Relaxed structures from a DFT study of one Kr atom in hydrogenated amorphous silicon, with 10% H (modelled as H12Si108)

They can include metastable forms, forms that only their symmetry keeps from distorting, and reference structures, such as a clean host or a free molecule. Many lattices were held, and may come from another functional. Learned potentials proposed many of the starting structures, and made any amorphous part.

A cell of the film with one added Kr (12 H, 1 Kr and 108 Si atoms), relaxed in r2SCAN+rVV10:
121
Lattice="13.5731 0.2809 -0.1255 0.2768 13.2642 -0.0296 -0.1275 -0.0315 12.9481" pbc="T T T"
Si 12.753 11.506 0.03
H 11.304 0.984 0.133
Si 0.341 1.563 0.068
Si 2.925 10.12 0.09
H 12.386 10.075 0.188
Si 1.51 3.509 0.35
Kr 10.26 5.871 0.412
Si 7.304 3.394 0.469
Si 10.776 2.304 0.575
H 11.885 3.296 0.63
H 12.457 7.902 0.592
Si 8.733 8.738 1.052
Si 0.271 7.308 1.166
Si 6.842 7.279 1.159
Si 9.023 12.723 1.187
Si 3.361 2.329 1.263
Si 7.149 1.177 1.379
Si 7.605 10.797 1.358
Si 0.852 5.153 1.891
Si 3.112 5.785 1.876
Si 7.447 5.12 2.018
Si 2.916 11.335 2.135
H 12.133 6.075 2.215
Si 12.777 12.332 2.221
Si 0.172 0.793 2.366
Si 2.579 0.467 2.496
H 11.39 9.613 2.488
Si 10.411 1.968 2.825
Si 10.316 8.626 2.831
Si 3.928 3.917 2.933
Si 10.529 12.885 2.925
Si 1.067 8.494 3.014
Si 5.68 8.086 3.087
Si 3.336 7.638 3.23
Si 11.198 6.483 3.291
Si 0.904 10.784 3.3
Si 6.515 10.258 3.408
Si 9.313 5.198 3.536
Si 6.53 0.779 3.604
Si 12.562 2.453 3.749
Si 5.963 4.584 3.737
Si 4.421 11.071 3.895
Si 0.259 4.177 4.054
Si 4.315 0.117 4.163
Si 9.107 3.028 4.429
Si 8.768 12.806 4.566
Si 6.819 2.763 4.806
Si 6.332 6.63 4.83
Si 2.521 4.079 4.856
Si 0.595 7.505 5.047
Si 9.535 8.947 5.025
Si 12.609 6.126 5.09
Si 2.692 6.523 5.227
Si 8.62 6.709 5.153
Si 7.917 10.666 5.27
Si 1.177 11.077 5.639
Si 11.959 1.454 5.847
Si 9.615 1.212 5.858
Si 3.442 10.378 5.924
Si 4.434 0.681 6.423
Si 13.696 9.458 6.468
Si 11.353 9.025 6.585
Si 3.048 2.613 6.655
Si 3.546 8.116 6.707
Si 0.36 13.029 6.73
Si 5.576 7.17 6.926
Si 6.183 2.174 7.048
Si 11.615 6.733 7.128
Si 9.4 5.976 7.197
Si 6.814 10.796 7.411
Si 4.587 11.767 7.464
Si 1.382 1.501 7.748
Si 8.394 1.837 7.748
Si 11.564 2.629 7.882
Si 9.559 3.83 8.236
Si 4.511 3.424 8.274
Si 6.558 8.671 8.381
Si 4.792 5.733 8.619
Si 8.687 7.747 8.564
Si 10.225 9.571 8.559
Si 0.885 8.464 8.796
Si 8.607 11.321 8.848
Si 13.433 12.725 8.814
Si 3.163 7.592 8.953
Si -0.004 2.838 9.061
Si 12.778 7.169 9.166
Si 8.923 0.3 9.406
Si 11.275 0.826 9.486
Si 3.308 11.574 9.459
Si 1.661 0.223 9.651
Si 1.106 10.614 9.729
Si 0.341 4.949 9.985
Si 4.955 8.575 10.248
Si 6.366 5.607 10.445
Si 11.31 8.652 10.445
Si 9.78 4.555 10.472
Si 8.512 6.542 10.515
Si 3.948 2.965 10.583
Si 12.551 2.174 10.901
Si 7.567 1.441 10.993
Si 8.283 10.51 11.025
Si 12.063 4.441 11.071
H 12.307 9.546 11.094
Si 6.164 3.434 11.239
H 1.177 8.213 11.264
Si 4.378 10.542 11.326
Si 2.263 4.515 11.375
H 9.442 11.253 11.619
Si 9.233 8.436 11.695
Si 1.796 0.221 11.95
Si 5.453 7.031 12.032
Si 1.133 11.305 11.999
Si 9 2.941 12.06
H 11.599 12.103 12.096
Si 3.906 1.221 12.177
Si 6.42 11.229 12.251
Si 6.042 0.283 12.4
H 12.332 4.899 12.456
Si 3.319 6.252 12.566
Si 1.793 7.99 12.617
H 9.509 12.742 12.781

A cell of the film with one added Kr (12 H, 1 Kr and 108 Si atoms), relaxed in r2SCAN+rVV10:
121
Lattice="13.5731 0.2809 -0.1255 0.2768 13.2642 -0.0296 -0.1275 -0.0315 12.9481" pbc="T T T"
Si 12.761 11.508 -0.011
H 11.328 0.999 0.126
Si 0.363 1.55 0.052
Si 2.938 10.111 0.057
H 12.355 10.084 0.112
Si 1.545 3.491 0.313
Si 7.279 3.361 0.426
H 12.473 7.902 0.544
Si 10.787 2.312 0.573
H 11.888 3.308 0.658
Si 8.753 8.679 1.036
Si 0.287 7.32 1.129
Si 6.831 7.279 1.108
Si 9.035 12.707 1.142
Si 3.389 2.309 1.236
Si 7.144 1.146 1.334
Si 7.637 10.764 1.327
Si 0.876 5.158 1.819
Si 3.129 5.785 1.842
H 11.916 5.927 1.811
Si 7.428 5.121 1.92
Si 2.923 11.324 2.11
Si 12.782 12.317 2.192
Si 0.183 0.777 2.343
H 11.396 9.571 2.42
Si 2.588 0.455 2.468
Si 10.418 1.964 2.806
Si 10.336 8.575 2.782
Si 3.94 3.91 2.895
Si 10.529 12.887 2.885
Si 11.183 6.398 3.017
Si 1.088 8.502 2.983
Si 5.694 8.079 3.056
Si 3.349 7.634 3.202
Si 0.915 10.788 3.294
Si 9.279 5.218 3.399
Si 6.537 10.249 3.382
Si 6.514 0.772 3.555
Si 12.579 2.475 3.692
Si 5.973 4.584 3.68
Si 4.434 11.057 3.866
Si 0.292 4.173 3.954
Si 4.312 0.103 4.138
Si 9.095 3.086 4.346
Si 8.749 12.856 4.517
Si 6.82 2.758 4.751
Si 2.534 4.069 4.813
Si 6.347 6.614 4.787
Si 12.584 6.108 4.889
Si 0.593 7.481 4.994
Si 9.566 8.892 4.99
Si 8.635 6.671 5.099
Si 2.692 6.509 5.191
Si 7.959 10.663 5.228
Si 1.173 11.079 5.647
Si 9.633 1.328 5.779
Si 12.004 1.568 5.819
Si 3.448 10.365 5.899
Si 4.438 0.668 6.398
Si 13.696 9.401 6.443
Kr 11.133 11.822 6.474
Si 3.068 2.62 6.628
Si 11.365 8.824 6.579
Si 3.552 8.097 6.671
Si 0.413 13.115 6.715
Si 5.583 7.148 6.883
Si 6.208 2.153 7.003
Si 11.645 6.549 7.026
Si 9.397 5.89 7.15
Si 6.86 10.756 7.386
Si 4.622 11.74 7.435
Si 8.411 1.783 7.722
Si 1.414 1.566 7.786
Si 11.575 2.656 7.886
Si 4.551 3.412 8.232
Si 9.538 3.785 8.252
Si 6.583 8.625 8.348
Si 10.213 9.423 8.548
Si 4.817 5.717 8.588
Si 8.684 7.623 8.575
Si 0.898 8.433 8.756
Si 13.498 12.776 8.806
Si 3.177 7.568 8.917
Si 8.637 11.224 8.868
Si -0.017 2.867 9.104
Si 12.801 7.103 9.084
Si 8.963 0.234 9.378
Si 3.332 11.566 9.429
Si 11.307 0.841 9.483
Si 1.722 0.238 9.646
Si 1.12 10.605 9.68
Si 0.294 4.945 10.102
Si 4.964 8.555 10.202
Si 6.362 5.572 10.437
Si 11.341 8.55 10.405
Si 3.957 2.926 10.532
Si 9.773 4.524 10.489
Si 8.514 6.468 10.561
Si 12.53 2.226 10.943
Si 7.608 1.41 10.957
H 12.344 9.449 11.039
Si 8.32 10.402 11.041
Si 6.171 3.388 11.193
Si 11.996 4.504 11.209
H 1.183 8.202 11.228
Si 2.301 4.496 11.348
Si 4.397 10.52 11.293
H 9.473 11.158 11.632
Si 9.308 8.322 11.721
Si 1.813 0.199 11.94
Si 5.451 7.027 11.991
Si 1.144 11.286 11.957
Si 3.93 1.193 12.147
Si 9.005 2.927 12.065
H 11.629 12.148 12.061
Si 6.448 11.181 12.223
Si 6.068 0.241 12.342
Si 3.33 6.247 12.535
H 11.959 5.088 12.584
Si 1.808 7.985 12.58
H 9.513 12.731 12.731

A cell of the film with one added Kr (12 H, 1 Kr and 108 Si atoms), relaxed in r2SCAN+rVV10:
121
Lattice="13.5731 0.2809 -0.1255 0.2768 13.2642 -0.0296 -0.1275 -0.0315 12.9481" pbc="T T T"
Si 0.394 1.573 0.083
Si 2.941 10.065 0.117
H 11.344 1.136 0.227
Si 1.602 3.479 0.363
H 12.584 7.461 0.422
Si 7.264 3.347 0.499
Kr 11.69 9.786 0.546
Si 10.796 2.44 0.69
H 11.853 3.48 0.8
Si 8.702 8.625 1.105
Si 0.353 7.144 1.161
Si 6.804 7.222 1.184
Si 9.041 12.676 1.204
Si 3.431 2.292 1.275
Si 7.16 1.123 1.408
Si 7.622 10.731 1.382
Si 0.928 5.049 1.938
Si 3.168 5.734 1.922
H 11.883 5.981 1.898
Si 7.426 5.071 2.025
Si 2.923 11.312 2.14
Si 12.808 12.387 2.131
Si 0.225 0.824 2.415
Si 2.625 0.445 2.512
Si 10.421 1.927 2.89
Si 10.562 12.845 2.925
Si 3.947 3.855 2.983
Si 1.033 8.459 2.984
Si 10.165 8.508 2.992
H 11.201 9.577 2.976
Si 11.144 6.384 3.122
Si 5.662 8.039 3.119
Si 0.878 10.767 3.231
Si 3.315 7.613 3.251
Si 6.51 10.211 3.436
Si 9.281 5.134 3.517
Si 6.564 0.716 3.639
Si 12.574 2.417 3.812
Si 5.972 4.513 3.773
Si 4.414 11.033 3.909
Si 0.271 4.129 4.081
Si 4.618 13.34 4.157
Si 9.122 2.985 4.482
Si 8.818 12.741 4.598
Si 6.841 2.701 4.844
Si 2.524 4.05 4.894
Si 6.291 6.558 4.854
Si 12.564 6.106 4.962
Si 0.555 7.489 5.022
Si 2.651 6.506 5.247
Si 8.565 6.564 5.21
Si 9.395 8.803 5.159
Si 7.89 10.62 5.314
Si 1.131 11.077 5.609
Si 9.626 1.168 5.914
Si 11.961 1.442 5.92
Si 3.402 10.362 5.929
Si 4.425 0.649 6.447
Si 13.648 9.447 6.435
Si 11.307 8.961 6.583
Si 3.042 2.582 6.691
Si 3.52 8.102 6.715
Si 0.358 13.024 6.787
Si 5.549 7.151 6.938
Si 6.195 2.119 7.083
Si 11.601 6.658 7.054
Si 9.389 5.881 7.242
Si 6.805 10.772 7.457
Si 4.575 11.734 7.476
Si 1.37 1.519 7.825
Si 8.4 1.768 7.81
Si 11.569 2.628 7.946
Si 4.528 3.391 8.283
Si 9.547 3.77 8.32
Si 6.555 8.629 8.402
Si 4.776 5.704 8.628
Si 8.68 7.677 8.592
Si 10.198 9.515 8.562
Si 0.873 8.451 8.757
Si 8.608 11.272 8.912
Si 13.452 12.739 8.885
Si 3.147 7.566 8.961
Si -0.019 2.893 9.123
Si 12.782 7.133 9.089
Si 8.972 0.25 9.477
Si 3.318 11.553 9.473
Si 11.314 0.862 9.592
Si 1.694 0.216 9.696
Si 1.123 10.591 9.713
Si 0.293 4.982 10.11
Si 4.947 8.532 10.261
Si 11.304 8.56 10.392
Si 9.761 4.538 10.546
Si 6.347 5.557 10.456
Si 3.968 2.932 10.585
Si 8.485 6.473 10.554
Si 12.549 2.328 10.998
H 12.34 9.444 10.996
Si 7.628 1.414 11.054
Si 8.302 10.399 11.08
Si 6.181 3.385 11.25
Si 11.992 4.589 11.239
H 1.215 8.14 11.289
Si 4.387 10.503 11.34
Si 2.297 4.499 11.386
Si 9.249 8.295 11.748
H 9.457 11.148 11.672
H 11.575 11.802 11.867
Si 1.858 0.194 11.986
Si 5.463 6.99 12.042
Si 1.21 11.261 11.97
Si 3.957 1.197 12.183
Si 9.008 2.962 12.152
H 12.614 0.365 12.324
Si 6.437 11.17 12.277
Si 6.079 0.23 12.413
H 11.976 5.18 12.609
Si 3.363 6.195 12.608
Si 1.844 7.924 12.638
Si 12.732 12.213 12.708
H 9.547 12.692 12.803

A cell of the film with one added Kr (12 H, 1 Kr and 108 Si atoms), relaxed in r2SCAN+rVV10:
121
Lattice="13.0923 -0.1068 0.4186 -0.1023 13.1515 -0.1951 0.4196 -0.1973 13.6696" pbc="T T T"
Si 6.385 7.143 0.108
H 7.089 0.069 0.238
H 3.446 3.389 0.313
Si 9.158 2.616 0.43
Si 2.052 6.031 0.379
Si 12.281 4.686 0.601
Si 4.519 8.537 0.649
Si 8.835 10.146 0.568
Si 4.939 10.85 0.663
Si 9.581 12.272 1.138
Si 5.878 5.101 1.345
Kr 5.498 1.612 1.367
Si 11.346 2.675 1.377
Si 3.556 4.419 1.386
Si 0.131 6.331 1.71
Si 3.081 11.786 1.736
Si 11.823 12.333 1.744
Si 6.842 10.62 1.835
Si 7.872 3.905 1.898
Si 9.315 5.794 2.039
Si 7.818 7.541 1.994
Si 12.939 10.185 1.964
Si 9.664 8.945 2.362
Si 11.874 8.198 2.622
Si 4.312 7.961 2.923
Si 8.089 12.194 2.901
Si 3.195 0.63 3.229
Si 6.106 6.531 3.181
Si 1.457 10.792 3.152
Si 2.779 3.042 3.315
Si 11.672 2.566 3.714
Si 5.842 9.532 3.718
Si 0.761 6.006 3.979
Si 1.14 12.949 4.042
Si 12.1 0.237 4.068
Si 7.787 2.958 4.085
Si 9.256 10.547 4.082
Si 0.584 3.642 4.223
Si 10.02 6.006 4.356
Si 7.346 0.677 4.501
Si 2.742 7.348 4.559
Si 5.017 0.148 4.829
Si 11.971 7.298 4.806
Si 9.912 3.724 4.873
Si 1.596 9.339 5.004
Si 7.704 9.188 5.174
Si 4.914 11.034 5.284
Si 10.614 12.056 5.269
Si 3.812 3.324 5.421
Si 6.181 3.826 5.546
Si 6.353 6.116 5.461
Si 8.497 7.108 5.874
Si 1.973 12.795 6.196
Si 8.764 0.054 6.296
Si 4.3 6.851 6.41
Si 2.878 10.664 6.388
Si 3.875 1.219 6.549
Si 12.659 8.762 6.531
Si 6.416 10.171 6.846
Si 12.919 3.357 6.94
Si 11.627 10.883 7.046
Si 10.555 3.541 7.1
Si 3.132 4.887 7.064
Si 8.971 1.919 7.691
Si 6.947 3.231 7.685
Si 7.903 11.683 7.71
Si 0.881 5.229 7.776
Si 13.21 12.448 7.929
Si 5.443 8.329 7.987
Si 9.215 7.898 8.112
Si 9.662 10.254 8.252
Si 13.088 1.577 8.433
Si 5.165 1.908 8.399
Si 13.013 7.261 8.4
Si 2.471 10.163 8.692
H 4.531 6.214 8.825
Si 3.623 3.548 8.939
H 7.493 12.518 8.868
Si 10.282 4.704 9.15
Si 7.241 7.245 9.244
H 5.306 12.026 9.345
H 5.486 0.94 9.477
Si 1.653 2.444 9.485
Si 6.804 4.919 9.483
Si 10.912 6.91 9.472
Si 1.08 11.862 9.495
Si 1.349 8.264 9.618
Si 4.309 9.26 9.752
Si 9.23 1.585 9.964
Si 4.503 5.406 10.102
Si 11.572 1.585 10.196
Si 0.754 4.507 10.153
H 7.103 10.804 10.446
Si 5.628 11.016 10.39
H 3.69 0.321 10.483
Si 10.049 10.732 10.499
Si 8.577 3.854 10.553
Si 2.234 0.567 10.7
Si 11.628 3.772 10.835
Si 3.324 7.421 10.826
Si 12.315 11.026 11.107
Si 9.4 12.908 11.227
Si 7.334 7.896 11.601
H 6.28 8.951 11.761
Si 11.119 7.533 11.9
Si 13.064 8.939 11.854
Si 11.802 0.048 12.001
Si 9.347 9.06 12.053
Si 9.908 4.044 12.448
Si 1.474 4.488 12.41
Si 4.814 11.779 12.398
H 2.137 3.15 12.478
H 5.217 0.08 12.73
Si 1.945 0.564 12.99
Si 3.051 7.852 13.107
Si 1.408 9.539 13.236
Si 2.606 11.567 13.195
Si 8.899 0.244 13.553
Si 10.874 5.798 13.598
H 2.946 1.391 13.725
Si 12.824 0.649 14.024

A cell of the film with one added Kr (12 H, 1 Kr and 108 Si atoms), relaxed in r2SCAN+rVV10:
121
Lattice="13.0923 -0.1068 0.4186 -0.1023 13.1515 -0.1951 0.4196 -0.1973 13.6696" pbc="T T T"
H 6.93 0.487 0.443
Si 9.19 2.681 0.415
H 3.426 3.346 0.369
Si 2.067 6.034 0.367
Si 12.291 4.733 0.59
Si 4.511 8.509 0.644
Si 8.833 10.187 0.56
Si 4.942 10.8 0.661
Si 9.521 12.336 1.124
Si 11.367 2.723 1.372
Si 3.56 4.415 1.397
Si 5.876 5.087 1.355
Si 0.15 6.364 1.707
Si 3.102 11.793 1.71
Si 11.781 12.378 1.728
Si 6.841 10.622 1.839
Si 7.859 3.899 1.889
Si 9.3 5.812 2.03
Si 7.811 7.564 1.978
Si 12.92 10.23 1.952
Si 9.668 8.97 2.341
Si 11.883 8.227 2.613
Si 4.315 7.965 2.924
Si 8.074 12.204 2.91
Si 3.314 0.682 3.145
Si 1.462 10.828 3.124
Si 6.111 6.539 3.177
Si 2.813 3.077 3.312
Si 11.684 2.598 3.708
Si 5.845 9.54 3.719
Si 12.135 0.272 4.049
Si 0.77 6.033 3.977
Si 1.214 13.012 3.968
Si 7.794 2.98 4.077
Si 9.27 10.568 4.073
Si 0.599 3.665 4.219
Si 10.019 6.033 4.348
Si 7.362 0.706 4.498
Si 2.742 7.384 4.561
Si 5.043 0.184 4.809
Si 11.974 7.323 4.797
Si 9.919 3.75 4.863
Si 1.597 9.383 4.988
Si 7.716 9.215 5.172
Si 4.917 11.066 5.266
Si 10.638 12.087 5.252
Si 3.829 3.367 5.414
Si 6.195 3.862 5.537
Si 6.361 6.152 5.463
Si 8.507 7.139 5.875
Si 1.982 12.844 6.15
Si 8.789 0.092 6.287
Si 4.307 6.894 6.41
Si 2.878 10.711 6.374
Si 3.885 1.259 6.518
Si 12.663 8.797 6.518
Si 6.423 10.216 6.831
Si 12.927 3.39 6.937
Si 11.632 10.917 7.04
Si 10.564 3.571 7.09
Si 3.138 4.927 7.057
Si 8.977 1.954 7.695
Si 6.957 3.267 7.674
Si 7.913 11.725 7.694
Si 0.887 5.268 7.768
Si 13.221 12.495 7.89
Si 5.444 8.387 7.987
Si 9.226 7.946 8.109
Si 9.668 10.304 8.258
Si 13.076 1.611 8.443
Si 5.167 1.942 8.37
Si 13.023 7.304 8.389
Si 2.466 10.216 8.684
H 4.53 6.266 8.803
H 7.496 12.562 8.85
Si 3.632 3.584 8.931
Si 10.313 4.753 9.125
Si 7.246 7.297 9.228
H 5.474 0.944 9.421
H 5.323 12.099 9.371
Si 1.658 2.481 9.477
Si 6.819 4.974 9.453
Si 10.925 6.957 9.462
Si 1.062 11.912 9.472
Si 1.352 8.312 9.608
Si 4.309 9.327 9.755
Si 9.215 1.628 9.976
Si 0.758 4.543 10.144
Si 4.515 5.456 10.079
Si 11.552 1.599 10.207
Si 5.635 11.083 10.41
H 3.692 0.353 10.487
Si 8.604 3.925 10.517
H 7.107 10.848 10.456
Si 10.008 10.805 10.514
Si 2.233 0.601 10.693
Si 11.634 3.797 10.82
Si 3.328 7.47 10.814
Si 12.29 11.087 11.098
Si 9.404 -0.178 11.493
Si 7.325 7.92 11.594
H 6.259 8.962 11.763
Si 13.055 8.995 11.835
Si 11.117 7.581 11.89
Si 11.728 0.079 12.038
Si 9.334 9.098 12.046
Kr 5.868 2.507 12.147
Si 9.915 4.104 12.427
Si 1.48 4.503 12.398
Si 4.819 11.78 12.443
H 2.124 3.155 12.472
H 5.229 0.046 12.965
Si 1.932 0.578 12.979
Si 3.036 7.867 13.099
Si 1.395 9.564 13.228
Si 2.598 11.584 13.186
Si 8.766 0.367 13.629
Si 10.881 5.844 13.594
H 2.932 1.402 13.721
Si 6.803 6.93 13.764
Si 12.815 0.685 14.017

A cell of the film with one added Kr (12 H, 1 Kr and 108 Si atoms), relaxed in r2SCAN+rVV10:
121
Lattice="13.0923 -0.1068 0.4186 -0.1023 13.1515 -0.1951 0.4196 -0.1973 13.6696" pbc="T T T"
Si 6.475 7.088 0.114
H 2.33 1.64 0.166
H 3.517 3.286 0.339
H 6.928 0.367 0.397
Si 12.259 0.793 0.401
Si 9.142 2.599 0.446
Si 2.084 5.998 0.359
Si 12.364 4.547 0.636
Si 4.597 8.527 0.591
Si 8.869 10.057 0.581
Si 4.884 10.877 0.618
Si 9.511 12.225 1.138
Si 11.287 2.631 1.433
Si 3.579 4.353 1.383
Si 5.874 5.065 1.38
Si 0.163 6.265 1.704
Si 6.817 10.588 1.78
Si 3.067 11.783 1.774
Si 11.757 12.269 1.776
Si 7.833 3.839 1.914
Si 12.92 10.131 1.969
Si 9.334 5.715 2.067
Si 7.856 7.476 2.051
Si 9.681 8.905 2.405
Si 11.886 8.128 2.627
Si 4.344 7.927 2.876
Si 8.066 12.118 2.921
Si 3.306 0.65 3.199
Si 6.114 6.486 3.214
Si 1.434 10.776 3.152
Si 2.808 3.029 3.323
Si 5.839 9.52 3.685
Si 11.653 2.519 3.756
Si 0.776 5.963 3.982
Si 1.198 12.966 3.996
Si 12.121 0.199 4.079
Si 7.775 2.917 4.102
Si 9.274 10.513 4.109
Si 0.585 3.596 4.236
Si 10.024 5.946 4.388
Si 7.366 0.636 4.505
Si 2.749 7.333 4.508
Si 5.043 0.151 4.845
Si 11.98 7.244 4.815
Si 9.895 3.67 4.913
Si 1.591 9.315 4.986
Si 7.704 9.156 5.16
Si 4.915 11.03 5.254
Si 10.648 12.016 5.291
Si 3.813 3.308 5.441
Si 6.341 6.088 5.498
Si 6.181 3.796 5.575
Si 8.5 7.08 5.888
Si 1.972 12.789 6.168
Si 8.8 0.019 6.287
Si 2.876 10.658 6.35
Si 4.263 6.848 6.388
Si 12.666 8.725 6.533
Si 3.874 1.199 6.566
Si 6.422 10.18 6.808
Si 12.897 3.32 6.955
Si 10.535 3.482 7.136
Si 3.103 4.881 7.066
Si 11.649 10.844 7.076
Si 0.139 12.54 7.518
Si 8.964 1.852 7.732
Si 6.943 3.174 7.708
Si 7.952 11.635 7.69
Si 0.851 5.206 7.767
Si 5.396 8.376 7.914
Si 9.257 7.864 8.139
Si 9.694 10.213 8.302
Si 5.131 1.907 8.43
Si 12.996 7.228 8.403
Si 13.059 1.55 8.469
Si 2.427 10.121 8.631
H 4.56 6.21 8.806
H 7.568 12.504 8.826
Si 3.595 3.564 8.958
Si 7.182 7.176 9.013
Si 10.27 4.651 9.173
H 4.211 12.235 9.17
H 5.45 0.982 9.547
Si 1.603 2.48 9.507
Si 6.818 4.875 9.495
Si 10.933 6.843 9.538
Si 1.125 11.871 9.508
Si 1.389 8.227 9.576
Si 4.311 9.345 9.706
Si 9.21 1.479 10.009
H 6.392 11.954 10.012
Si 4.523 5.424 10.097
Si 11.547 1.519 10.244
Si 0.704 4.542 10.162
Si 4.998 11.51 10.202
H 6.957 7.646 10.513
Si 8.573 3.792 10.583
Si 10.095 10.59 10.579
H 3.627 0.607 10.722
Si 2.142 0.642 10.79
Si 3.368 7.466 10.807
Si 11.609 3.712 10.863
Si 12.363 10.994 11.118
Si 9.316 12.786 11.307
Si 8.189 6.843 11.721
Kr 6.993 10.005 11.704
Si 13.206 8.929 11.851
Si 11.715 -0.036 12.044
Si 11.407 7.398 11.97
Si 9.588 8.798 12.144
H 2.283 3.165 12.386
Si 1.521 4.448 12.387
Si 9.894 4.034 12.475
Si 4.578 11.973 12.457
H 5.028 0.244 12.964
Si 1.779 0.613 13.065
Si 3.101 7.83 13.102
Si 1.465 9.528 13.271
Si 2.46 11.65 13.325
Si 8.775 0.261 13.618
Si 10.987 5.707 13.66

A cell of the film with one added Kr (12 H, 1 Kr and 108 Si atoms), relaxed in r2SCAN+rVV10:
121
Lattice="13.5812 -0.2064 0.2481 -0.2071 13.0532 -0.1402 0.2477 -0.1381 13.3765" pbc="T T T"
Si 1.213 11.133 0.08
Si 12.297 0.328 0.353
Si 8.421 11.332 0.64
Si 2.19 7.141 0.673
Si 4.8 9.827 0.87
H 2.198 3.412 1.091
H 5.744 4.173 1.052
H 10.522 5.135 1.073
Si 3.299 11.656 1.122
Si 4.092 0.875 1.261
Si 10.483 12.128 1.421
Si 0.106 1.053 1.907
Si 8.21 2.103 1.855
Si 2.189 2.172 1.929
Si 7.693 8.299 2.041
Si 11.779 8.541 2.049
Si 3.889 8.007 2.087
Si 6.755 10.526 2.071
Si 0.251 11.805 2.131
Si 0.379 7.565 2.292
Si 5.984 4.66 2.445
Si 10.156 5.238 2.52
Si 6.013 1.277 2.641
Si 11.747 10.762 2.839
Si 9.914 0.797 2.879
Si 5.832 6.93 2.854
Si 9.842 7.534 2.936
Si 8.198 4.109 3.104
Si 2.2 11.138 3.139
Si 12.003 1.819 3.528
Si 2.15 8.796 3.459
Si 6.293 12.287 3.564
Si 11.858 4.163 3.797
Si 5.001 3.099 3.884
Si 0.107 5.848 3.88
Si 2.688 2.998 4.065
Si 8.436 12.642 4.334
Si 2.364 5.322 4.438
Si 9.594 8.304 5.106
Si 11.526 11.508 5.056
Si 2.76 12.181 5.109
Si 5.91 6.486 5.187
Si 9.32 10.662 5.343
Si 8.605 4.482 5.473
Si 5.061 11.862 5.491
Si 12.11 0.764 5.618
Si 2.369 1.351 5.73
Si 2.537 8.615 5.785
Si 10.771 3.917 5.864
Si 5.453 4.196 5.936
Si 8.069 6.694 6.053
Si 12.953 6.675 6.12
Si 8.369 0.931 6.352
Si 11.55 8.446 6.437
Si 4.687 7.939 6.522
Si 12.886 10.42 6.536
Si 1.7 10.695 6.536
Si 5.742 9.952 6.643
Si 0.295 1.579 6.784
Si 10.447 1.843 6.827
Si 7.29 3.015 6.764
Si 2.061 5.251 6.797
Si 1.195 7.394 7.192
Si 7.965 10.289 7.253
Si 12.081 4.976 7.399
Si 0.38 3.839 7.552
Si 5.037 12.798 7.659
Si 3.515 1.251 7.752
Si 4.115 4.837 7.789
Si 8.167 12.445 7.981
Si 7.59 6.598 8.376
Si 12.211 11.494 8.51
Si 5.177 6.769 8.613
Si 4.7 10.674 8.637
Si 10.854 8.197 8.657
Si 2.363 10.77 8.803
Si 8.565 8.672 8.894
Si 7.187 2.627 9.092
Si 4.121 2.968 9.149
Si 10.169 12.523 9.077
Si 13.662 0.342 9.169
Si 10.499 1.858 9.214
Si 1.002 8.788 9.161
Si 11.232 6 9.307
Si 6.772 0.4 9.384
Si 2.295 0.146 9.456
H 5.752 3.23 9.568
Si 12.4 9.523 9.74
Si 0.304 3.991 9.887
Si 9.072 5.425 9.918
Si 12.462 1.978 10.434
Si 8.897 3.123 10.563
H 0.39 12.455 10.748
Si 5.757 10.48 10.762
Si 3.22 1.804 11
Si 12.85 5.713 10.995
H 8.915 6.385 11.042
Si 4.722 6.899 11.015
Si 8.042 9.627 10.958
Si 9.678 11.39 11.039
Si 1.093 7.435 11.057
Si 6.179 12.701 11.403
H 5.961 6.206 11.486
Si 1.903 3.674 11.557
Si 11.687 10.278 11.797
Si 2.746 5.897 11.884
Si 4.439 9.04 12.051
H 12.261 5.269 12.292
Si 13.453 11.719 12.287
Si 8.336 12.786 12.337
Si 4.965 1.273 12.462
H 5.805 2.518 12.483
H 11.363 7.258 12.528
Si 11.582 1.983 12.653
H 0.981 3.466 12.716
Si 2.073 8.882 12.675
Si 9.206 1.972 12.806
Kr 8.096 5.421 13.241
Si 11.086 8.543 13.231
Si 8.74 8.957 13.201
H 12.078 3.242 13.286
